| Crystal | Symmetry | Method | Result |
|---|---|---|---|
| CsInPo2 | I4/mcm | r2SCAN+rVV10 | Cs 5p orbital occupancy per atom 6.0; centre of gravity of the occupied Cs 5p states with respect to the top of the valence band -8.59 eV; In 5s orbital occupancy per atom 1.2; centre of gravity of the occupied In 5s states with respect to the top of the valence band -4.96 eV; In 5p orbital occupancy per atom 1.7; centre of gravity of the occupied In 5p states with respect to the top of the valence band -3.60 eV |
| LaPdAu2 | Cmcm, No. 63 | r²SCAN | La 5d orbital occupancy per atom 2.1; DOS-weighted average of E − EF over occupied La 5d states -2.97 eV; La 4f orbital occupancy per atom 0.2; DOS-weighted average of E − EF over occupied La 4f states -2.56 eV; Pd 4d orbital occupancy per atom 9.4; DOS-weighted average of E − EF over occupied Pd 4d states -2.81 eV |
| CaEu2V2O8 | R-3m, No. 166 | r²SCAN | O 2p orbital occupancy per atom 4.8; centre of gravity of the occupied O 2p states with respect to the top of the valence band -5.38 eV |
| SrCo2(AsO4)2 | R-3 | r2SCAN+U | O 2p orbital occupancy per atom 5.1; centre of gravity of the occupied O 2p states with respect to the top of the valence band -3.37 eV |
| Sr6PoSe5 | C2/m, No. 12 | r2SCAN+rVV10 | Po 6p orbital occupancy per atom 5.5; centre of gravity of the occupied Po 6p states with respect to the top of the valence band -0.88 eV; Se 4p orbital occupancy per atom 5.5; centre of gravity of the occupied Se 4p states with respect to the top of the valence band -1.48 eV |
| YMgSb2 | P4/nmm | r2SCAN+rVV10 | Y 4d orbital occupancy per atom 2.2; DOS-weighted average of E − EF over occupied Y 4d states -2.92 eV; Sb 5s orbital occupancy per atom 1.6; DOS-weighted average of E − EF over occupied Sb 5s states -9.94 eV; Sb 5p orbital occupancy per atom 3.9; DOS-weighted average of E − EF over occupied Sb 5p states -3.38 eV |
| Cs2CoNbS4 | P-1, No. 2 | r2SCAN+rVV10 | Cs 5p orbital occupancy per atom 6.0; centre of gravity of the occupied Cs 5p states with respect to the top of the valence band -8.84 eV; Co 3d orbital occupancy per atom 7.6; centre of gravity of the occupied Co 3d states with respect to the top of the valence band -2.10 eV; Nb 4d orbital occupancy per atom 4.1; S 3p orbital occupancy per atom 4.7 |
| CuZn2Ga6 | R3, No. 146 | r²SCAN | Ga 4p orbital occupancy per atom 2.1; DOS-weighted average of E − EF over occupied Ga 4p states -3.76 eV |
| Ta4V2Si3C3 | C2/c, No. 15 | r²SCAN | Ta 5d orbital occupancy per atom 4.0; DOS-weighted average of E − EF over occupied Ta 5d states -3.82 eV; V 3d orbital occupancy per atom 4.0; DOS-weighted average of E − EF over occupied V 3d states -2.73 eV; Si 3p orbital occupancy per atom 2.8; DOS-weighted average of E − EF over occupied Si 3p states -4.02 eV |
| C26H6F4N4S4 | P-1 | r2SCAN+rVV10 | S 3p orbital occupancy per atom 3.7; centre of gravity of the occupied S 3p states with respect to the top of the valence band -3.76 eV; F 2p orbital occupancy per atom 5.0; centre of gravity of the occupied F 2p states with respect to the top of the valence band -6.97 eV |
| YbIrIn5 | P4/mmm, No. 123 | r²SCAN | Yb 5d orbital occupancy per atom 2.3; DOS-weighted average of E − EF over occupied Yb 5d states -3.15 eV; Yb 4f orbital occupancy per atom 13.7; DOS-weighted average of E − EF over occupied Yb 4f states -0.51 eV; Ir 5d orbital occupancy per atom 8.2; DOS-weighted average of E − EF over occupied Ir 5d states -2.61 eV |
| Y2Zr2O5S2 | I4/mmm, No. 139 | r²SCAN | Y 4d orbital occupancy per atom 1.5; centre of gravity of the occupied Y 4d states with respect to the top of the valence band -3.40 eV; Zr 4d orbital occupancy per atom 1.8; centre of gravity of the occupied Zr 4d states with respect to the top of the valence band -4.71 eV; O 2p orbital occupancy per atom 4.9; centre of gravity of the occupied O 2p states with respect to the top of the valence band -3.85 eV |
| Ag5Al2 | P-1, No. 2 | r²SCAN | Ag 4d orbital occupancy per atom 9.8; DOS-weighted average of E − EF over occupied Ag 4d states -5.37 eV; Al 3p orbital occupancy per atom 2.6; DOS-weighted average of E − EF over occupied Al 3p states -3.70 eV |
| MgZr4Cu | P4/mmm, No. 123 | r²SCAN | Zr 4d orbital occupancy per atom 3.2; DOS-weighted average of E − EF over occupied Zr 4d states -1.55 eV; Cu 3d orbital occupancy per atom 9.7; DOS-weighted average of E − EF over occupied Cu 3d states -3.56 eV |
| KO4H4F | Pbca, No. 61 | r²SCAN | F 2p orbital occupancy per atom 5.7; centre of gravity of the occupied F 2p states with respect to the top of the valence band -2.37 eV |
| Fe2As3Se | Pm, No. 6 | r²SCAN | Fe 3d orbital occupancy per atom 6.9; DOS-weighted average of E − EF over occupied Fe 3d states -1.79 eV; As 4s orbital occupancy per atom 1.7; DOS-weighted average of E − EF over occupied As 4s states -10.99 eV; As 4p orbital occupancy per atom 3.4; DOS-weighted average of E − EF over occupied As 4p states -3.51 eV |
| La2CuPuS5 | Cmc21, No. 36 | r²SCAN | La 5d orbital occupancy per atom 1.7; La 4f orbital occupancy per atom 0.2; DOS-weighted average of E − EF over occupied La 4f states -2.39 eV; Cu 3d orbital occupancy per atom 9.7; DOS-weighted average of E − EF over occupied Cu 3d states -2.31 eV; Pu 6d orbital occupancy per atom 2.1 |
| BaMgPdAl | R3m | r²SCAN | Ba 5p orbital occupancy per atom 6.0; DOS-weighted average of E − EF over occupied Ba 5p states -14.27 eV; Pd 4d orbital occupancy per atom 9.5; DOS-weighted average of E − EF over occupied Pd 4d states -3.19 eV; Al 3p orbital occupancy per atom 2.9; DOS-weighted average of E − EF over occupied Al 3p states -2.08 eV |
| La2Ir4ZnGa3 | P-4m2 | r²SCAN | La 5d orbital occupancy per atom 2.0; DOS-weighted average of E − EF over occupied La 5d states -2.98 eV; La 4f orbital occupancy per atom 0.2; DOS-weighted average of E − EF over occupied La 4f states -1.99 eV; Ir 5d orbital occupancy per atom 8.1; DOS-weighted average of E − EF over occupied Ir 5d states -2.49 eV |
| Ce3PdS6 | Cmc21, No. 36 | r²SCAN | Ce 5d orbital occupancy per atom 2.1; Ce 4f orbital occupancy per atom 1.0; centre of gravity of the occupied Ce 4f states with respect to the top of the valence band -1.26 eV; Pd 4d orbital occupancy per atom 9.0; centre of gravity of the occupied Pd 4d states with respect to the top of the valence band -2.23 eV; S 3p orbital occupancy per atom 4.5 |
| GdVF6 | Fm-3m, No. 225 | r2SCAN+U | F 2p orbital occupancy per atom 5.6; centre of gravity of the occupied F 2p states with respect to the top of the valence band -4.69 eV |
| MoRh2Pd | Pmmn, No. 59 | r²SCAN | Mo 4d orbital occupancy per atom 5.0; DOS-weighted average of E − EF over occupied Mo 4d states -3.12 eV; Rh 4d orbital occupancy per atom 8.2; DOS-weighted average of E − EF over occupied Rh 4d states -3.06 eV; Pd 4d orbital occupancy per atom 9.1; DOS-weighted average of E − EF over occupied Pd 4d states -3.83 eV |
| C10H8N6Se2Zn | C2/c, No. 15 | r2SCAN+rVV10 | H 1s orbital occupancy per atom 0.7; centre of gravity of the occupied H 1s states with respect to the top of the valence band -6.35 eV; Se 4p orbital occupancy per atom 4.3; centre of gravity of the occupied Se 4p states with respect to the top of the valence band -1.12 eV |
| MgNi3Zn2 | P4/mmm, No. 123 | r²SCAN | Ni 3d orbital occupancy per atom 9.1; DOS-weighted average of E − EF over occupied Ni 3d states -1.74 eV; Zn 3d orbital occupancy per atom 10; DOS-weighted average of E − EF over occupied Zn 3d states -7.38 eV |
| YAu6In | C2/m, No. 12 | r²SCAN | In 5p orbital occupancy per atom 2.5; DOS-weighted average of E − EF over occupied In 5p states -4.01 eV |
| KFeTiSe3 | P21/m, No. 11 | r²SCAN | K 3p orbital occupancy per atom 6.0; DOS-weighted average of E − EF over occupied K 3p states -14.82 eV; Fe 3d orbital occupancy per atom 6.5; DOS-weighted average of E − EF over occupied Fe 3d states -3.32 eV; Ti 3d orbital occupancy per atom 2.7; DOS-weighted average of E − EF over occupied Ti 3d states -2.66 eV |
| ytterbium oxide selenide | P-3m1, No. 164 | r²SCAN | Se 4p orbital occupancy per atom 4.5; DOS-weighted average of E − EF over occupied Se 4p states -1.89 eV |
| Sc6PTe3Se2 | C2/m | r²SCAN | Sc 3d orbital occupancy per atom 1.9; DOS-weighted average of E − EF over occupied Sc 3d states -2.78 eV; P 3p orbital occupancy per atom 4.0; DOS-weighted average of E − EF over occupied P 3p states -3.84 eV; Te 5s orbital occupancy per atom 1.7; DOS-weighted average of E − EF over occupied Te 5s states -12.39 eV |
| C4H6AuClN2 | P-1, No. 2 | r2SCAN+rVV10 | H 1s orbital occupancy per atom 0.7; centre of gravity of the occupied H 1s states with respect to the top of the valence band -6.83 eV; Cl 3p orbital occupancy per atom 5.6; centre of gravity of the occupied Cl 3p states with respect to the top of the valence band -2.57 eV |
| BaRhSn5 | P4/mmm, No. 123 | r²SCAN | Ba 5p orbital occupancy per atom 5.9; DOS-weighted average of E − EF over occupied Ba 5p states -13.70 eV; Rh 4d orbital occupancy per atom 8.5; DOS-weighted average of E − EF over occupied Rh 4d states -2.70 eV; Sn 5s orbital occupancy per atom 1.6; DOS-weighted average of E − EF over occupied Sn 5s states -7.08 eV |
| Hf2Cr4Ge5 | Ibam, No. 72 | r²SCAN | Ge 4p orbital occupancy per atom 3.0; DOS-weighted average of E − EF over occupied Ge 4p states -3.82 eV |
| CsCaPuF6 | Imma, No. 74 | r2SCAN+U | Cs 5p orbital occupancy per atom 6.0; centre of gravity of the occupied Cs 5p states with respect to the top of the valence band -9.33 eV; Pu 6d orbital occupancy per atom 0.9; centre of gravity of the occupied Pu 6d states with respect to the top of the valence band -5.93 eV; Pu 5f orbital occupancy per atom 5.2; centre of gravity of the occupied Pu 5f states with respect to the top of the valence band -0.65 eV |